We ran HSE06-D3(BJ)//r2SCAN+rVV10 on the reaction O-H* + O-AlCl2* → (O)2AlCl* + HCl (later ligand exchange; following O-H* + AlCl3 → O-AlCl2* + HCl; the grafted Al is bonded to one O and one OH of the surface) on α-cristobalite SiO2(101) surface with a single-silanol density of 4.9 nm⁻² (1.63 nm² supercell) (remark: r2SCAN+rVV10 missed its lab check on barriers; a lower path may exist) and found that its forward activation energy is 1.30 eV, its Ea,rev (from adsorbed products) is 0.04 eV and its Ea,overall incl. desorption (largest energy increase from any state to a later one) is 1.50 eV.
We ran r2SCAN+rVV10 on the reaction Ga(CH3)3(g) → Ga(CH3)2* + CH3* (dissociative adsorption) at two top atoms that surface each other across a trough (bare Si and bare Si) on Si(110) surface with all other surface sites capped by H (1.25 nm² supercell) (remark: this method missed its lab check on barriers; no saddle was found; the barrier from the intact adsorbed state is unknown) and found that its barrier height with respect to the start of the path is 0.00 eV.